Computed values

According to r²SCAN+rVV10, the etch step (*O)3Si(CH3) + HF(g) → (*O)3SiF + CH4(g) (HF replacing CH3) on (101)-oriented α-cristobalite SiO$_2$ with 4.9 single surface silanol groups per square nanometer (1.63 nm² surface cell) has a newly formed Si–F bond distance in the product state of 1.57 angstrom.
According to r²SCAN+rVV10, the etch step F(g) → F (on its neighbour Si), with the surface's Si-Si parted (the first reaction of F• near the Ge-Si back bond of (*Si)2GeF2; once the site has reacted with 1 F2; Ge in place of the reacting Si atom) on Si(100)-(2×1) surface with every surface dimer terminated by one F per atom (1.18 nm² surface cell) has a d(Si–F) of the new bond in the product of 1.64 angstrom.